Calculated properties

quartz (silicon dioxide) (P3₂21), Hg incorporated on the Si sublattice (HgSi), M_tot = 1 μ_B at q = -1, M_tot = 0 μ_B at q = -2, metastable state at q = -1
functional: DD-r²SCAN
remark: such barriers missed their lab check, and real ones can be far lower
Marcus capture barrier (electron capture at charge -1): 2.07 eV

diamond cubic Si (Fd-3m), N on Si's site next to a vacancy of Si, net spin 0 μB at charge +1 and 1 μB at charge 0
functional: DD-r²SCAN
remark: such barriers missed their lab check, and real ones can be far lower
Marcus capture barrier (electron capture at charge +1): 0.82 eV
classical capture barrier from the configuration-coordinate curves (hole capture at charge 0): 0.00 eV
Marcus capture barrier (hole capture at charge 0): 0.00 eV

monoclinic hafnia (P2₁/c), Ag incorporated on the Hf sublattice (AgHf), total magnetic moment 1 μB for q = -2 and 0 μB for q = -3
functional: HISS
remark: the host also self-traps holes; such barriers missed their lab check, and real ones can be far lower
Marcus capture barrier (hole capture at charge -3): 0.96 eV

beta-silicon nitride (P6₃/m), Os incorporated on the Si sublattice (OsSi), total magnetic moment 0 μB for q = 0 and 1 μB for q = -1
functional: r2SCAN meta-GGA
remark: the carrier changes its orbital on the way; such barriers missed their lab check, and real ones can be far lower
Marcus capture barrier (electron capture at charge 0): 0.55 eV
classical capture barrier from the configuration-coordinate curves (hole capture at charge -1): 1.58 eV
Marcus capture barrier (hole capture at charge -1): 1.43 eV